First-principles data

Crystal  Symmetry  Case  Method  Remark  Result
YSc2N3  P4/nmm  (100) surface, 9.8 Å film  PBEsol  -  electron affinity 2.66 eV
D024 TiPt3  -  Bi incorporated on the Pt sublattice (site 1 of 2), 1 in 24  HSE06  -  electronic density of states near the Fermi level (within about 0.4 eV) 0.334 states/eV per atom
Zr2TiMoZn2  Cmmm  -  r2SCAN  -  enthalpy of formation -0.23 eV per atom
TlOCl (thallium oxychloride)  -  I incorporated on the Cl sublattice in a sheet, 1 in 8  r2SCAN  doubtful  valence band maximum below the vacuum level 7.47 eV
PtSnS  Pca2_1  -  HSE12  -  calculated bandgap energy 1.25 eV
Pb8SSe3Te4  R-3m  neutral H interstitial, 32-atom cell, from the pure elements  LDA  -  formation energy E_f 0.83 eV
Sr2Pd6CuAg3  P-6m2  -  MACE-MPA-0 (machine-learned potential)  -  bulk modulus B 83 GPa
Cs4BeP2  R-3m  -  r2SCAN  -  enthalpy of formation -0.51 eV per atom
La2Pt3GaSi4  P-4m2  -  PBEsol  -  electronic density of states near the Fermi level (within about 0.4 eV) 0.329 states/eV per atom
Au6In  R-3  -  LDA  -  electronic density of states near the Fermi level (within about 0.4 eV) 0.307 states/eV per atom
Ba2MgGa4Al3  P-4m2  neutral Mg-on-Ba antisite defect, 30-atom cell  r2SCAN  -  mean outward relaxation of the nearest neighbours around the defect -0.053 Å; largest host-atom relaxation distance 0.097 Å
Ta2NbV2N5  P3m1  Ti incorporated on the vanadium sublattice (site 1 of 2), 1 in 8  MACE-MPA-0 (machine-learned potential)  -  substitutional energy -1.36 eV